With PET-OMAD-S (machine-learned potential), we obtain for Cd3HgS4 (space group P-43m) a polycrystalline shear modulus in the Voigt-Reuss-Hill approximation of 16.32 GPa, an E_Hill of 44.86 GPa, a ΔE_mix vs. F-43m HgS and F-43m CdS of 2.110 meV atom⁻¹, a VRH Poisson's ratio of 0.375, an isotropic aggregate VP of 3.828 km/s and a polycrystalline shear wave velocity of 1.713 km/s.